Calculated properties

Within mBEEF, CaNaAuGeS4 in C2 (-3% biaxial strain parallel to (010)) is found to have a direction-averaged hole mass mh (harmonic mean) of 0.924 m_e. Within DFT-PBEsol, AgPbSeF in P4/nmm (-1% biaxial strain parallel to (001)) is found to have a direction-averaged hole mass mh (harmonic mean) of 0.543 m_e, an E_strained − E_unstrained of 1.043 meV atom⁻¹ and a ⟨σ∥⟩ (tension positive) of -0.867 GPa. Within mTASK, SnMoS4 in Cm (remark: doubtful: the gap is so narrow that the bands may be inverted) is found to have a direction-averaged hole mass mh (harmonic mean) of 0.791 m_e. Within DFT (r2SCAN), ZnGaAlSe4 in I-4 is found to have a direction-averaged hole mass mh (harmonic mean) of 0.405 m_e. Within MS0, Sr4SnGeO8 in Cmmm (remark: doubtful) is found to have a direction-averaged hole mass mh (harmonic mean) of 1.507 m_e. K6ZnCdH10 in I-42m (-2% biaxial strain parallel to (001)) was studied in DFT (r2SCAN), where its direction-averaged hole mass mh (harmonic mean) equals 2.155 m_e, its E_strained − E_unstrained equals 1.642 meV atom⁻¹ and its ⟨σ∥⟩ (tension positive) equals -0.638 GPa. H4PbPCl3 in R3 was studied in DFT-PBEsol, where its direction-averaged hole mass mh (harmonic mean) equals 0.206 m_e. Within LAK, Pb5S2SeTe2 in I4mm (+1.6% biaxial strain parallel to (110)) is found to have a direction-averaged hole mass mh (harmonic mean) of 0.405 m_e, an E_strained − E_unstrained of 3.969 meV atom⁻¹ and a ⟨σ∥⟩ (tension positive) of 1.145 GPa. Within MS-B86bl, Pb2SiS4 in P21/m (remark: doubtful) is found to have a direction-averaged hole mass mh (harmonic mean) of 0.725 m_e. Within DFT-PBEsol, defect chalcopyrite HgGa2Se4 (+2% [001] uniaxial strain) is found to have a direction-averaged hole mass mh (harmonic mean) of 0.212 m_e, an E_strained − E_unstrained of 0.933 meV atom⁻¹ and a uniaxial stress (+ tensile, − compressive) of 0.632 GPa. Within rev-vdW-DF2, NaLiSn4Cl10 in I422 is found to have a direction-averaged hole mass mh (harmonic mean) of 1.151 m_e. Within DFT (r2SCAN), Y4Ag4Se3STe4 in Pm (+5.4% shear strain between [001] and [010]) is found to have a direction-averaged hole mass mh (harmonic mean) of 0.642 m_e, an E_strained − E_unstrained of 4.899 meV atom⁻¹ and a shear stress τ of 1.046 GPa. Sc4TeSe5 in C2 (+2.4% uniaxial strain along [100]) was studied in DFT (r2SCAN), where its direction-averaged hole mass mh (harmonic mean) equals 0.387 m_e, its E_strained − E_unstrained equals 3.250 meV atom⁻¹ and its uniaxial stress (+ tensile, − compressive) equals 1.754 GPa. AuRhO2 in P63/mmc was studied in DFT (r2SCAN) (remark: doubtful), where its direction-averaged hole mass mh (harmonic mean) equals 4.176 m_e. wurtzite CdTe in P63mc (+1.6% biaxial strain in the (10-10) plane) was studied in DFT-PBEsol, where its direction-averaged hole mass mh (harmonic mean) equals 0.160 m_e, its E_strained − E_unstrained equals 3.193 meV atom⁻¹ and its ⟨σ∥⟩ (tension positive) equals 1.004 GPa. Experimentally, unstrained CdTe (zincblende, F-43m) has a hole mass of 0.66 m_e. langasite-type Sr3Al3Si2NbO14 was studied in DFT-PBEsol (remark: doubtful), where its direction-averaged hole mass mh (harmonic mean) equals 2.866 m_e.